| crystal | symmetry | system | theory | calculated gap between filled and empty levels [eV] |
|---|---|---|---|---|
| In5P3AsSb | Cm | neutral P vacancy (site 3 of 3), 30-atom cell | r2SCAN+D4 | 0.000 |
| diphosphorus pentasulfide | C2/c | Cl_S defect (site 2 of 3), substitution level 1/40 | rVV10 | 0.365 |
| ordered Ga₀.₇₅Al₀.₂₅As₀.₃₇₅Sb₀.₆₂₅ | Pm | Va_Ga (q = 0) defect (site 2 of 6), 32 atoms per supercell | GGA-PBEsol | 0.000 |
| lead cadmium tin sulfide (Pb₂Cd₂SnS₅) | R3̄m | - | HSE | 0.893 |